First-principles data

r²SCAN gives Ag6CuSe4 (silver copper selenide) [I-42m] an unscreened plasma energy of the conduction electrons of 3.05 eV, a lowest principal unscreened plasma frequency of 0.78 eV, a lowest plasmon frequency of 13.39 eV, an absorptance averaged over the solar spectrum in the opaque limit of 64 %, a visible light transmission (VLT) through a 10 nm film of 48 % and a hyperbolic bandwidth of 0.62 eV.